[transition-state theory on optB88-vdW//r²SCAN+rVV10] amorphous SiO₂ surface bearing 4.1 OH groups per nm², Mo(CO)6 adsorbed on a full inhibitor layer of octylphosphonic acid (bound by OctPO3H2 + OH* → PC8H18O3* + H2O; 4.1 per nm²), 1.45 nm² supercell, gas pressure 10 Pa (remark: not checked against measurements; one patch of a glass that a learned potential made; the slab has a lower form; with estimated vibrations): log10(equilibrium coverage) of the molecularly adsorbed species at 250 °C, as a fraction of sites and with reactions neglected = -6.7